At the HSE06 level, the F_O defect in a-In-Ga-Zn-O with a cation ratio of In:Ga:Zn = 4:1:1 (at an O site originally bonded to Ga at 1.98 Å, In at 2.11 Å, In at 2.23 Å, In at 2.43 Å) (remark: a learned potential made the glass; not checked against measurements; one site in one model) shows an energy of reaction of ½F2 with the oxygen vacancy of charge +2 to give a filled site of charge +1 (Fermi level at the bottom of the conduction band, negative if energetically favourable) of -4.24 eV.
At the r2SCAN+rVV10 level, the reaction O-H* + HfCl4 → O-HfCl3* + HCl at a full inhibitor layer of 3-hexyne (bound by hexyne + H* → C6H11*; 2.7 per nm²), less one molecule per cell, on amorphous MoO3 with 4.1 OH/nm² (model of the native oxide on Mo) (1.46 nm² cell) (remark: not checked against measurements; a surface atom is drawn up, over an unknown barrier; one patch of a glass that a learned potential made) shows an E(separated products) − E(separated reactants) of 0.01 eV.
At the r2SCAN+rVV10 level, the reaction aniline → C6H6N* + H* (by C-H scission) on bare Co(0001) slab (0.84 nm² cell) shows a C–H separation at the saddle point for the bond that breaks of 1.77 Å and a lower bound on the imaginary frequency along the reaction coordinate at the transition state of 885 cm^-1.
According to r2SCAN ΔSCF on r2SCAN+rVV10 geometries, an F atom (bonded to Mo) of intact adsorbed MoF6 on hydroxylated (0001) surface of α-Al2O3 with a bridging OH density of 15.3 nm⁻² (coverage 0.73 per nm²) (remark: not checked against measurements; a bond of the surface opens) has an initial-state contribution to the fluorine 1s chemical shift from fluorine bonded to molybdenum in MoF6 vapour of -2.19 eV.
According to optB88-vdW//rev-vdW-DF2, dissociation of adsorbed SiCl2 into SiCl* and Cl* on Si-terminated NbSi2(10-12) (remark: not checked against measurements) has a reaction energy with each species adsorbed separately of -0.76 eV.
According to r2SCAN, a 3C-SiC crystal (F-43m) with 1.5×10²¹ bismuth atoms per cubic centimeter incorporated on 3.12% of its silicon sites (periodic array of neutral dopants, at the undoped r2SCAN lattice) (remark: not checked against measurements) has an average linear lattice strain if the cell were allowed to relax of 0.622 %, a linear lattice strain per unit dopant concentration of 4.12 Å^3 and a calculated energy gap change attributable purely to doping-induced lattice strain of 0.012 eV.
At the dielectric-dependent range-separated hybrid r2SCAN level, an adatom of Ge on free-standing monolayer 2H-WSe2 (remark: such values missed their lab check) shows a charge-state transition level (+2/+1) referenced to the VBM of 0.18 eV, a charge-state transition level (+2/+1) under the CBM of 2.40 eV, a vacuum-aligned ε(+2/+1) of -5.59 eV, a charge-state transition level (+1/0) referenced to the VBM of 0.84 eV, a charge-state transition level (+1/0) under the CBM of 1.73 eV and a vacuum-aligned ε(+1/0) of -4.92 eV.
According to r2SCAN+rVV10//rev-vdW-DF2, the reaction SiH4* + Cl* → SiH3* + HCl* on Ni/Si-terminated NiSi(010) (axes b < a < c) (remark: not checked against measurements; a pose with a barely broken bond is lower) has a reaction energy with each species adsorbed separately of 1.17 eV.
According to r2SCAN+rVV10, substitutional Si on the B site next to V_N in suspended monolayer h-BN (remark: not checked against measurements) has a formation energy when neutral (from diamond-structure Si, α-B and N2 gas) of 7.48 eV.
According to r2SCAN + transition-state theory with r2SCAN vibrations, ScAl2 [Fd-3m, cubic] (stoichiometric crystal) (remark: this method missed its lab check on diffusion in compounds; a lower path may exist) has an Ea(Df.u., 300 °C) for net transport of whole formula units, non-tracer of 2.94 eV, a log10 D of whole formula units (D in cm²/s, net transport, not tracer) at 100 °C of -40.5, a log10 D of whole formula units (D in cm²/s, net transport, not tracer) at 300 °C of -26.7, a log10 D of whole formula units (D in cm²/s, net transport, not tracer) at 400 °C of -22.8, a D0 for net transport of whole formula units (not tracer) of 0.2 cm²/s and a Va of Df.u. (net-transport diffusivity of whole formula units, not tracer) of 1.45 atomic volumes.
According to r2SCAN, TaN [P-6m2, hexagonal] (WC-type structure, under a constant hydrostatic tension of 2 GPa, in shear on (0001) along [1-100], other stresses relaxed, stress and strain counted from the hydrostatic state) has an ε⊥ (normal to the slip plane) at shear strain γ = 1.4% of 0.0 %, an ε⊥ (normal to the slip plane) at shear strain γ = 3.5% of 0.1 %, an ε⊥ (normal to the slip plane) at shear strain γ = 7% of 0.2 %, an ε⊥ (normal to the slip plane) at shear strain γ = 10.5% of 0.5 %, an ε⊥ (normal to the slip plane) at shear strain γ = 12.2% of 0.7 % and an ε⊥ (normal to the slip plane) at shear strain γ = 14% of 0.9 %.
At the PBEsol + Boltzmann transport level, Al-terminated θ-CuAl2(110) under a thin melt-quenched Ta layer (layer of 26 atoms per nm², mean of 2 samples, cut with its top layer 1.35 Å above the next (Al) layer, termination variant 1, 163 Å² surface cell) (remark: the same calculation in r2SCAN missed its lab check on pure metals; a learned potential made the layer; so thin a layer can crystallize, which makes the result depend on the cell) shows a 1 − p, with p the Fuchs specularity parameter (0 for specular reflection) of 0.940, a direction-averaged (ρ − ρ_bulk)·d per surface of a thick film of 11.74 μΩ cm nm, a resistivity increase due to surface scattering times film thickness, per surface, for thick films carrying current along [001] of 10.56 μΩ cm nm and a resistivity increase due to surface scattering times film thickness, per surface, for thick films carrying current along [1-10] of 12.93 μΩ cm nm.
According to ωB97M-V//ωB97X-D3(BJ), the gas-phase DEA reaction e⁻ + WS → W⁻ + S (remark: not checked against measurements; includes a large, rough spin-orbit shift; a ground state's spin is unsure) has a minimum energy thermochemically required for the reaction at 0 K of 4.04 eV.
According to transition-state theory on optB88-vdW//r2SCAN+rVV10, the reaction [C4H10O3P]H* + MoO2Cl2 → [C4H10O3P]MoOCl2(OH)* at a full inhibitor layer of butylphosphonic acid (bound by BuPO3H2 → PC4H10O3* + ½ H2; 5.7 per nm²) on bare Ru(0001) slab (1.57 nm² cell, gas at 10 Pa) (remark: not checked against measurements; a chelated product may be lower; a product has no bond to the surface, and might desorb; an inhibitor lifts off the surface, over an unknown barrier; an unconfirmed saddle; its electronic state is in doubt; the adsorbed precursor is ionized, so this holds only at about one per cell; the product can fall back, so it assumes a further step that takes 1 s; the reference layer relaxed to a lower form; with estimated vibrations) has a log10(r_net / s⁻¹) per site at 250 °C, competing reactions neglected of -13.5, a log10(r_net / s⁻¹) per site at 400 °C, competing reactions neglected of -13.5 and a log10(r_net / s⁻¹) per site at 550 °C, competing reactions neglected of -13.5.
According to RPBE//PBE0-D3(BJ), the gas-phase reaction CH3N(CH3)CHO → HN(CH3)2 + CO (remark: not checked against measurements) has a ΔH_rxn at 298 K of 75.8 kJ/mol.
According to ωB97M-V//ωB97X-D3(BJ), the gas-phase dissociative ionization e⁻ + GeCpMe3 → GeMe3 + Cp⁺ + 2 e⁻ (remark: not checked against measurements) has a minimum energy thermochemically required for the reaction at 0 K of 11.08 eV.
At the RPBE//rev-vdW-DF2 level, Ti(NH3)Cl3(ads) on TiN(100) with N/Ti termination (remark: the same calculation in rev-vdW-DF2 missed its lab check) shows a formation energy relative to Ti(s), HCl(g), NH3(g) and H2(g) of -5.19 eV.
According to DD-PBE0, interstitial H in amorphous In-Ga oxide (In:Ga = 3:1) (mean over samples, Fermi level at the conduction band minimum, against ½H2) (remark: a learned potential made the glass; not checked against measurements) has a site-minimum formation energy, charge +1 of -1.03 eV and a formation energy at the most stable site in charge state -1 (hydride only at charge -1) of 0.70 eV.
According to r2SCAN+rVV10, a single Mo adatom on In-substituted W(110) (In in 1/4 of the top layer) (remark: the added element's arrangement is assumed) has a d_min(adatom–W) at the saddle point of the lowest-energy hopping path of 2.33 Å, a Δz from the clean surface's topmost atom, at the saddle point of the hop with the lowest activation energy of 1.54 Å, a QTAIM (Bader) charge at the saddle point of the lowest-barrier hop of 0.17 e and an absolute Hirshfeld spin moment of the adatom at the saddle point of the easiest hop of 2.99 Bohr magnetons.
At the r2SCAN-D4//ωB97X-D3(BJ) level, gaseous NiCp⁺ (triplet, cation of: (cyclopentadienyl)nickel) (remark: the singlet is spin-contaminated, so the true gap is probably about twice this) shows a relative electronic energy of the singlet (triplet = 0) of 0.31 eV.
According to HSE06 on r2SCAN geometries, a Ga atom (bonded to 4 O; 3.81 Å from the defect) at interstitial H (charge -1; as a hydroxyl; nearest metals Ga at 2.6 Å, Zn at 2.7 Å, Ga at 3.1 Å, Ga at 3.2 Å and Ga at 3.3 Å) in amorphous ternary oxide containing gallium and zinc in a mole ratio of 5 to 1 (remark: such values missed their lab check; a learned potential made the glass; metals trap two of the electrons, and in HSE06 such forms are almost never as stable as charge +1; includes a lasting rearrangement of the glass) has a ⁷¹Ga quadrupole coupling constant (C_Q) of 15.0 MHz.
According to LAK ΔSCF on r2SCAN geometries, a metal with a share of the trapped electrons at interstitial H (charge -1; with two electrons trapped on metals) in amorphous In-Zn oxide (In:Zn = 1:5) (remark: not checked against measurements; a learned potential made the glass; without the cell's charged background, about 0.2 eV higher per unit of positive charge; most sites may ionize in a larger cell; some sites include a lasting rearrangement of the glass; most sites are probably less stable than at charge +1) has a site-averaged In 3d CLS (5 In sites, site BE minus mean In BE in the defect-free film) of -0.55 eV, an In 3d binding energy minus its mean value in the defect-free film (minimum over 5 In sites) of -0.86 eV, a highest In 3d core-level shift among 5 In sites, relative to the mean In 3d binding energy of the defect-free film of -0.26 eV, a site-averaged Zn 2p CLS (10 Zn sites, site BE minus mean Zn BE in the defect-free film) of -0.15 eV, a Zn 2p binding energy minus its mean value in the defect-free film (minimum over 10 Zn sites) of -0.59 eV and a highest Zn 2p core-level shift among 10 Zn sites, relative to the mean Zn 2p binding energy of the defect-free film of 0.52 eV.
At the CCSD(T)//ωB97X-D3(BJ) level, gaseous AlH2I (name: dihydridoiodoaluminium) (remark: not checked against measurements) shows an EA_v of 0.29 eV, an electron affinity E(optimized neutral) − E(optimized anion) of 0.89 eV and an anion vertical electron detachment energy (VEDE) of 1.71 eV.
According to r2SCAN, Cl substituting for Si at the coincidence interface of Si-terminated NiSi2(111) with Ti-terminated TiN(111) (substituting for Si 0.6 Å from the interface plane, one solute atom per 0.88 nm², matched at 7:12 surface cells, rotated by 10.9°, TiN strained by -2.8% and -2.8%) (remark: not checked against measurements; an idealized interface, with no sites tried inside the TiN) has a solute segregation energy, referenced to a substitutional site in bulk NiSi2 (negative values favour segregation) of -1.47 eV.